Ag2In8Sn (P-1) was studied in r2SCAN, where its per-atom electron population of the occupied Sn(5s) states equals 1.5, its mean energy of the filled tin 5s states measured from the Fermi level equals -6.78 eV, its per-atom electron population of the occupied Sn(5p) states equals 2.4 and its mean energy of the filled tin 5p states measured from the Fermi level equals -3.00 eV.

Within r²SCAN+rVV10, C16H17NO2S (P21) is found to have a per-atom electron population of the occupied N(2p) states of 3.5, a centroid of the occupied N 2p PDOS (E_VBM = 0) of -3.42 eV, a per-atom electron population of the occupied S(3p) states of 1.5 and a centroid of the occupied S 3p PDOS (E_VBM = 0) of -6.85 eV.

Sr4PdAg3 (Pmm2) was studied in r2SCAN, where its per-atom electron population of the occupied Pd(4d) states equals 9.7, its mean energy of the filled palladium 4d states measured from the Fermi level equals -2.51 eV, its per-atom electron population of the occupied Ag(4d) states equals 9.9 and its mean energy of the filled silver 4d states measured from the Fermi level equals -5.06 eV.

Within r²SCAN+rVV10, BiInCl6 (C2) is found to have a per-atom electron population of the occupied Cl(3p) states of 5.4 and a centroid of the occupied Cl 3p PDOS (E_VBM = 0) of -1.71 eV.

HgBeS2 (Pna21) was studied in r2SCAN, where its per-atom electron population of the occupied Hg(5d) states equals 10, its centroid of the occupied Hg 5d PDOS (E_VBM = 0) equals -6.20 eV, its per-atom electron population of the occupied S(3p) states equals 4.7 and its centroid of the occupied S 3p PDOS (E_VBM = 0) equals -2.57 eV.

Within r²SCAN+rVV10, La4GeS3 (R-3m) is found to have a per-atom electron population of the occupied La(5d) states of 2.0, a per-atom electron population of the occupied La(4f) states of 0.2, a mean energy of the filled lanthanum 4f states measured from the Fermi level of -2.16 eV, a per-atom electron population of the occupied Ge(4s) states of 1.3, a mean energy of the filled germanium 4s states measured from the Fermi level of -7.31 eV and a per-atom electron population of the occupied Ge(4p) states of 3.0.

C16H13BN2 (P21) was studied in r²SCAN+rVV10, where its per-atom electron population of the occupied C(2p) states equals 2.8, its centroid of the occupied C 2p PDOS (E_VBM = 0) equals -5.60 eV, its per-atom electron population of the occupied H(1s) states equals 0.7, its centroid of the occupied H 1s PDOS (E_VBM = 0) equals -6.91 eV, its per-atom electron population of the occupied B(2p) states equals 1.6 and its centroid of the occupied B 2p PDOS (E_VBM = 0) equals -5.78 eV.

CaNi4P2 (R-3m) was studied in r2SCAN, where its per-atom electron population of the occupied Ni(3d) states equals 8.9, its mean energy of the filled nickel 3d states measured from the Fermi level equals -2.25 eV, its per-atom electron population of the occupied P(3p) states equals 4.1 and its mean energy of the filled phosphorus 3p states measured from the Fermi level equals -4.91 eV.

Y2NbNi9 (P4/mmm) was studied in r2SCAN, where its per-atom electron population of the occupied Y(4d) states equals 2.6, its mean energy of the filled yttrium 4d states measured from the Fermi level equals -2.66 eV, its per-atom electron population of the occupied Nb(4d) states equals 4.4, its mean energy of the filled niobium 4d states measured from the Fermi level equals -3.42 eV, its per-atom electron population of the occupied Ni(3d) states equals 8.9 and its mean energy of the filled nickel 3d states measured from the Fermi level equals -1.79 eV.

BaRhPdIn2 (P4/nmm) was studied in r2SCAN, where its per-atom electron population of the occupied Ba(5p) states equals 5.9, its mean energy of the filled barium 5p states measured from the Fermi level equals -13.56 eV, its per-atom electron population of the occupied Rh(4d) states equals 8.6, its mean energy of the filled rhodium 4d states measured from the Fermi level equals -1.87 eV, its per-atom electron population of the occupied Pd(4d) states equals 9.4 and its mean energy of the filled palladium 4d states measured from the Fermi level equals -2.90 eV.

Ba2Rh5B4 (Fmmm) was studied in r2SCAN, where its per-atom electron population of the occupied Ba(5p) states equals 5.9, its mean energy of the filled barium 5p states measured from the Fermi level equals -13.09 eV, its per-atom electron population of the occupied Rh(4d) states equals 8.3, its mean energy of the filled rhodium 4d states measured from the Fermi level equals -2.93 eV, its per-atom electron population of the occupied B(2p) states equals 2.4 and its mean energy of the filled boron 2p states measured from the Fermi level equals -3.57 eV.

Within r²SCAN+rVV10, C22H8F14N2O4 (P-1) is found to have a per-atom electron population of the occupied N(2p) states of 3.5, a centroid of the occupied N 2p PDOS (E_VBM = 0) of -5.44 eV, a per-atom electron population of the occupied F(2p) states of 5.2 and a centroid of the occupied F 2p PDOS (E_VBM = 0) of -5.50 eV.

Within r2SCAN, Ti6Al2Ge (P-62m) is found to have a per-atom electron population of the occupied Ti(3d) states of 2.9, a mean energy of the filled titanium 3d states measured from the Fermi level of -1.32 eV, a per-atom electron population of the occupied Al(3p) states of 2.6, a mean energy of the filled aluminum 3p states measured from the Fermi level of -2.28 eV, a per-atom electron population of the occupied Ge(4s) states of 1.4 and a mean energy of the filled germanium 4s states measured from the Fermi level of -9.24 eV.

YGeSi (Cmcm) was studied in r2SCAN, where its per-atom electron population of the occupied Si(3p) states equals 2.9 and its mean energy of the filled silicon 3p states measured from the Fermi level equals -2.90 eV.

Sc4CoZn (C2/c) was studied in r2SCAN, where its per-atom electron population of the occupied Sc(3d) states equals 1.9, its mean energy of the filled scandium 3d states measured from the Fermi level equals -1.36 eV, its per-atom electron population of the occupied Co(3d) states equals 8.0, its mean energy of the filled cobalt 3d states measured from the Fermi level equals -1.99 eV, its per-atom electron population of the occupied Zn(3d) states equals 9.9 and its mean energy of the filled zinc 3d states measured from the Fermi level equals -7.19 eV.

KSrYCl6 (P-31c) was studied in r²SCAN+rVV10, where its per-atom electron population of the occupied K(3p) states equals 6.0, its centroid of the occupied K 3p PDOS (E_VBM = 0) equals -10.83 eV, its per-atom electron population of the occupied Y(4d) states equals 1.6, its per-atom electron population of the occupied Cl(3p) states equals 5.6 and its centroid of the occupied Cl 3p PDOS (E_VBM = 0) equals -0.96 eV.

Within r2SCAN, Zr4Ti (Ibam) is found to have a per-atom electron population of the occupied Zr(4d) states of 3.1, a mean energy of the filled zirconium 4d states measured from the Fermi level of -1.30 eV, a per-atom electron population of the occupied Ti(3d) states of 2.9 and a mean energy of the filled titanium 3d states measured from the Fermi level of -1.15 eV.

Within r2SCAN, SrPtSnGe2 (I4mm) is found to have a per-atom electron population of the occupied Ge(4s) states of 1.6, a mean energy of the filled germanium 4s states measured from the Fermi level of -8.43 eV, a per-atom electron population of the occupied Ge(4p) states of 2.9 and a mean energy of the filled germanium 4p states measured from the Fermi level of -3.40 eV.

La2Au4GaSi3 (P-4m2) was studied in r2SCAN, where its per-atom electron population of the occupied La(5d) states equals 2.3, its mean energy of the filled lanthanum 5d states measured from the Fermi level equals -2.80 eV, its per-atom electron population of the occupied La(4f) states equals 0.2, its mean energy of the filled lanthanum 4f states measured from the Fermi level equals -2.05 eV, its per-atom electron population of the occupied Au(5d) states equals 9.5 and its mean energy of the filled gold 5d states measured from the Fermi level equals -5.64 eV.

Within r2SCAN, RuPd (P4/nmm) is found to have a per-atom electron population of the occupied Ru(4d) states of 7.1, a mean energy of the filled ruthenium 4d states measured from the Fermi level of -3.15 eV, a per-atom electron population of the occupied Pd(4d) states of 9.2 and a mean energy of the filled palladium 4d states measured from the Fermi level of -3.00 eV.

Within r2SCAN, Pd12InSb3 (P4/mmm) is found to have a per-atom electron population of the occupied Pd(4d) states of 9.4, a mean energy of the filled palladium 4d states measured from the Fermi level of -3.08 eV, a per-atom electron population of the occupied In(5s) states of 1.2, a mean energy of the filled indium 5s states measured from the Fermi level of -6.10 eV, a per-atom electron population of the occupied In(5p) states of 1.9 and a mean energy of the filled indium 5p states measured from the Fermi level of -3.97 eV.

Cu3VTe3S (R3m) was studied in r2SCAN, where its per-atom electron population of the occupied Te(5p) states equals 4.5, its centroid of the occupied Te 5p PDOS (E_VBM = 0) equals -3.17 eV, its per-atom electron population of the occupied S(3p) states equals 4.7 and its centroid of the occupied S 3p PDOS (E_VBM = 0) equals -4.42 eV.

Within r2SCAN, NiPt6Si2 (C2/m) is found to have a per-atom electron population of the occupied Ni(3d) states of 8.9, a mean energy of the filled nickel 3d states measured from the Fermi level of -1.80 eV, a per-atom electron population of the occupied Pt(5d) states of 9.0, a mean energy of the filled platinum 5d states measured from the Fermi level of -3.70 eV, a per-atom electron population of the occupied Si(3p) states of 2.7 and a mean energy of the filled silicon 3p states measured from the Fermi level of -5.77 eV.

CrTi3S6 (P-31c) was studied in r2SCAN, where its per-atom electron population of the occupied Cr(3d) states equals 4.8, its mean energy of the filled chromium 3d states measured from the Fermi level equals -2.71 eV, its per-atom electron population of the occupied Ti(3d) states equals 2.8, its mean energy of the filled titanium 3d states measured from the Fermi level equals -3.26 eV, its per-atom electron population of the occupied S(3p) states equals 4.6 and its mean energy of the filled sulfur 3p states measured from the Fermi level equals -4.08 eV.